Computed values

AlBr3 adsorbed on Al-terminated D023-ZrAl3(110) / rev-vdW-DF2 (remark: this method missed its lab check) / adsorption energy (negative if bound): -2.38 eV / formation energy (against Al(s), HBr(g) and H2(g)): -5.37 eV
Ga2O3 with an amorphous structure, O atom (neighbours Ga at 1.85 Å (which has 4 O), Ga at 1.89 Å (5 O), Ga at 1.92 Å (5 O)), pristine structure from quench run 6, 1 eV line broadening, absolute energy scale set by the measured peak of ZnO / r²SCAN with half a core hole (remark: such values missed their lab check; a learned potential made the glass) / onset of the O K-edge absorption (where the cross-section reaches 0.25 Mb): 532.75 eV / centroid of the O K-edge absorption (over 528 to 548 eV): 539.70 eV / peak energy of the O K-edge absorption (1st of 4 peaks): 534.7 eV / peak energy of the O K-edge absorption (2nd of 4 peaks): 537.0 eV / peak energy of the O K-edge absorption (3rd of 4 peaks): 540.7 eV / peak energy of the O K-edge absorption (4th of 4 peaks): 545.7 eV